First-principles data

Task: estimate the r2SCAN result for Mn at the Σ11 (113)[11̄0] symmetric tilt grain boundary in bcc Mo (substitutional at a Mo site 2.0 Å from the GB plane, one solute per 0.99 nm²) (remark: this method missed its lab check).
Answer: segregation energy from a substitutional site in bulk Mo (negative if bound) -0.13 eV